DFT results

At the hybrid DFT (HSE06) level, a beryllium dopant on a zirconium site in m-ZrO₂ (charge -1, spin 1/2, about C1 symmetry, nucleus: O with 3 Zr at 2.12 to 2.27 Å and 1 O at 2.19 Å, with the most spin) (remark: this charge is never the stable one) shows a principal ¹⁷O hyperfine value (smallest in size) of 64.1 MHz, a principal ¹⁷O hyperfine value (middle in size) of 64.5 MHz, a principal ¹⁷O hyperfine value (largest in size) of -244 MHz and a core-polarization part of the isotropic ¹⁷O hyperfine coupling of 88.6 MHz.
According to hybrid DFT (HSE06), C on O's site next to Zr on Hf's site in monoclinic HfO2 [P21/c] (charge +3, spin 1/2, on the O site with 3 Hf at a mean 2.08 Å, about C1 symmetry, nucleus: O with 4 Hf at 2.12 to 2.28 Å, 2.52 Å from the atom with the most spin) has a principal ¹⁷O hyperfine value (smallest in size) of -9.96 MHz, a principal ¹⁷O hyperfine value (middle in size) of -10.1 MHz, a principal ¹⁷O hyperfine value (largest in size) of -20.3 MHz and a core-polarization part of the isotropic ¹⁷O hyperfine coupling of 2.23 MHz.